r2SCAN+rVV10 predicts that orthorhombic Pca2_1 Hf0.5Zr0.5O2 doped with Si on 6.25% of the cation sites, with uncompensated vacancies on 3.12% of the O sites (stress-free, one quasi-random Hf15Zr15Si2O62 cell) (remark: the polar phase is strongly distorted) has a density (ρ) of 7.927 g/cc and an ω_eff of the polar phonons of 286 1/cm.